First-principles data

Calculations on the (010) surface of Mg15AlTe8Se8 (space group Cm) with r2SCAN meta-GGA yield a surface energy σ of 0.39 J/m2. Calculations on the Zr3Pt2CuIn2Sb(010) surface (space group #8) with r2SCAN meta-GGA yield a surface energy σ of 1.80 J/m2. With r2SCAN meta-GGA, we obtain for the (100) surface of Pd2AuIn (space group I4/mmm) a surface energy σ of 1.26 J/m2. With DFT (PBEsol), we obtain for the (101) surface of VRe4B3 (space group I4/mcm) a surface energy σ of 3.19 J/m2. With r2SCAN+rVV10, we obtain for the Na3Hf3W8N16(0001) surface (space group #164) a surface energy σ of 1.10 J/m2. Calculations on the ZrRh2Bi(110) surface (space group #139) with DFT (PBEsol) yield a surface energy σ of 1.23 J/m2. Calculations on the BaWS4(210) surface (space group #62) with r2SCAN+rVV10 (remark: perhaps lowered by a distortion) yield a surface energy σ of 0.30 J/m2. Calculations on the Nb2Se9(1-10) surface (space group #2) with r2SCAN+rVV10 yield a surface energy σ of 0.17 J/m2.